Computed values

[DFT-r2SCAN] Sc2Fe3Ir (R-3m): heat of formation = -0.48 eV atom⁻¹
[r²SCAN+rVV10] KYF4 (P4/mmm): magnetic moment per atom = 0.00 μB/atom
[DFT-r2SCAN] K2SrWO5 (Cmcm): crystal density = 4.74 g/cc, formation energy with respect to competing phases = 37 meV atom⁻¹, atomization energy per atom = 5.33 eV atom⁻¹
[DFT-r2SCAN] FeZn3 (Pm-3m): maximum local magnetic moment = 2.55 μ_B, saturation magnetic polarisation Js = 0.50 T, magnitude of the spin polarisation of the Fermi-level density of states = 26 %, energy of the lowest non-ferromagnetic order relative to the ferromagnetic state = 39 meV per magnetic atom
[DFT-r2SCAN] NiS2 (R-3m): crystal density = 4.13 g/cc, atomization energy per atom = 3.88 eV atom⁻¹, electronic DOS g(EF) = 0.052 per eV per atom [lab value: NiS2 (vaesite, pyrite type, Pa-3): density 4.45 g/cm³ (X-ray density from cell)]
[DFT-r2SCAN] ScCo4As2 (P42/mnm): magnetic moment per atom = 0.85 μB/atom
[DFT-r2SCAN] NaZnSn2 (C2221): V/N = 26.1 A^3/atom
[DFT-r2SCAN] Pt2InPb2 (P63/mmc): V/N = 23.4 A^3/atom